Calculated properties

transition state of the gas-phase protolysis NiCp2 + CH3CH2OH → Ni(CH3CH2O)Cp + CpH, along the triplet reaction path by ωB97X-D3(BJ) => bond-breaking Ni···C distance 2.35 Å, order of the breaking nickel-carbon bond from Mayer analysis 0.63, bond-breaking H···O distance 1.36 Å, order of the breaking hydrogen-oxygen bond from Mayer analysis 0.28, Ni···O separation in the nascent bond 1.89 Å, Mayer bond order between the bond-forming Ni and O atoms 0.59